First-principles data

r²SCAN gives a silicon-for-gallium substitution neighboring a magnesium-for-gallium substitution in monoclinic Ga2O3 (charge 0, on the Ga site with 6 O at 1.94 to 2.07 Å and the Ga site with 4 O at 1.84 to 1.87 Å, atom: Si with 4 O at 1.63 to 1.67 Å, part of the defect) a net Bader charge on Si in the ground state of 3.20 e.

r2SCAN on r2SCAN+rVV10 geometries predicts that a surface Si atom (bonded to 3 N, and to S of the adsorbate; 1.7 Å below the adsorbate-free surface's top heavy atom) beside the adsorbed product of the step NH2* + H2S → SH* + NH3 on β-Si3N4(10-10) with 4.5 NH2 and 4.5 NH per nm² (coverage 0.76 per nm²) (remark: the product may have lower forms) has a Si Bader charge (ground state) of 2.97 e and an atoms-in-molecules (AIM) charge on Si with the core vacancy present and its charge counted of 2.56 e.

r2SCAN on r2SCAN+rVV10 geometries predicts that a surface Si atom (bonded to O, Si and 2 Ge, and to N of the adsorbate; 1.1 Å below the adsorbate-free surface's top heavy atom) beside intact adsorbed Hf(NMe2)4 on Si0.5Ge0.5(100), with OH on each dimer's Si and H on its Ge, on alternate sides of the row (coverage 0.82 per nm²) (remark: one random arrangement of the alloy; at best metastable, as a reacted form is lower) has a Si Bader charge (ground state) of 1.33 e and an atoms-in-molecules (AIM) charge on Si with the core vacancy present and its charge counted of 0.47 e.

r2SCAN on r2SCAN+rVV10 geometries predicts that a Si atom (in C4H13N2Si; bonded to H and 2 N, and to N of the surface) of the adsorbed product of the step N-H* + SiH(NMe2)3 → N-SiH(NMe2)2* + HNMe2 on (111) face of TiN with NH filling all positions of the missing next nitrogen layer (coverage 1.08 per nm²) (remark: an idealized termination; the product may have lower forms) has a Si Bader charge (ground state) of 2.97 e.

r2SCAN on r2SCAN+rVV10 geometries predicts that a Si atom (bonded to 2 H, and to O of the surface) of intact adsorbed SiH2 on α-quartz SiO2(0001) with a geminal silanol density of 9.7 nm⁻² (coverage 0.70 per nm²) has a Si Bader charge (ground state) of 1.49 e, an atoms-in-molecules (AIM) charge on Si with the core vacancy present and its charge counted of 1.24 e and a ΔN_Bader of the adsorbate (core-hole state minus ground state, overestimates charge transfer) of 0.35.

r2SCAN on r2SCAN+rVV10 geometries predicts that a surface Si atom (bonded to Si and 4 Ti, and to Hf of the adsorbate; level with the adsorbate-free surface's top heavy atom; one of 2 alike) beside intact adsorbed Hf(NEtMe)4 on bare C54-TiSi2(001) (coverage 0.64 per nm²) (remark: the thin slab distorts; the surface is metastable, as it has a lower form) has a Si Bader charge (ground state) of -0.75 e, an atoms-in-molecules (AIM) charge on Si with the core vacancy present and its charge counted of -1.20 e and a full span of initial-state Si 2p3/2 XPS shifts within the set of like atoms (highest − lowest) of 0.13 eV.

r2SCAN on r2SCAN+rVV10 geometries gives a Si atom (in SiH3; bonded to 3 H, and to O and Cu of the surface) of reacted SiH4 (split into SiH3 (on Cu and O) and H (on Cu)) on clean Cu2O(111) surface (coverage 0.81 per nm²) (remark: another termination may be more stable; the surface is metastable, as it has a lower form; includes a rearrangement of the slab; other products may be lower) a Si Bader charge (ground state) of 2.74 e, an atoms-in-molecules (AIM) charge on Si with the core vacancy present and its charge counted of 1.92 e and a ΔN_Bader of the adsorbate (core-hole state minus ground state, overestimates charge transfer) of 0.56.

r2SCAN on r2SCAN+rVV10 geometries gives a Si atom (in SiH2; bonded to 2 H, and to 2 O of the surface) of the adsorbed product of the step O-H* + O-SiH2Cl* → (O)2SiH2* + HCl (earlier: SiH2Cl2 binds at O-H and loses Cl as HCl) on Si(100)-(2×1) slab with one OH at the same end of every dimer in a row and one H at the opposite end (coverage 0.85 per nm²) (remark: the surface is metastable, as it has a lower form; the product may have lower forms) a Si Bader charge (ground state) of 2.93 e, an atoms-in-molecules (AIM) charge on Si with the core vacancy present and its charge counted of 2.67 e and a ΔN_Bader of the adsorbate (core-hole state minus ground state, overestimates charge transfer) of 0.45.

r2SCAN on r2SCAN+rVV10 geometries gives a surface Si atom (bonded to 4 Ni and Si, and to O of the adsorbate; 0.1 Å above the adsorbate-free surface's top heavy atom; one of 3 alike) beside intact adsorbed Ti(OMe)4 on bare NiSi(010), in the setting Pnma, whose b is the shortest axis (coverage 0.89 per nm²) (remark: the thin slab distorts; the surface is metastable, as it has a lower form; partly dissociated, with a bond stretched by over 18%) a Si Bader charge (ground state) of 0.94 e, an atoms-in-molecules (AIM) charge on Si with the core vacancy present and its charge counted of 0.24 e and a full span of initial-state Si 2p3/2 XPS shifts within the set of like atoms (highest − lowest) of 0.08 eV.

r2SCAN on r2SCAN+rVV10 geometries gives a Si atom (in C2H7NSi; bonded to H and N, and to O and Ir of the surface) of reacted SiH3(NMe2) (split into C2H7NSi (on Ir and O), H (on Ir) and OH (with O from the slab, with no bond to the surface)) on Ir(111), with a quarter layer of O in fcc hollows (2×2) (coverage 0.98 per nm²) (remark: other products may be lower) a Si Bader charge (ground state) of 2.67 e, an atoms-in-molecules (AIM) charge on Si with the core vacancy present and its charge counted of 1.92 e and a ΔN_Bader of the adsorbate (core-hole state minus ground state, overestimates charge transfer) of 1.33.

r2SCAN on r2SCAN+rVV10 geometries gives a Si atom (in H2ISi; bonded to 2 H and I, and to O of the surface) of reacted SiH2I2 (split into H2ISi (on La and O) and I (on La)) on La2O3(0001) (hexagonal phase, clean surface) (coverage 0.83 per nm²) (remark: other products may be lower; a little less sure, as it converged slowly) an atoms-in-molecules (AIM) charge on Si with the core vacancy present and its charge counted of 1.83 e and a ΔN_Bader of the adsorbate (core-hole state minus ground state, overestimates charge transfer) of 0.31.

r2SCAN on r2SCAN+rVV10 geometries predicts that a Si atom (bonded to 3 O and C) of intact adsorbed (3-aminopropyl)triethoxysilane on clean Cu(111) (coverage 0.67 per nm²) has a Si Bader charge (ground state) of 3.10 e.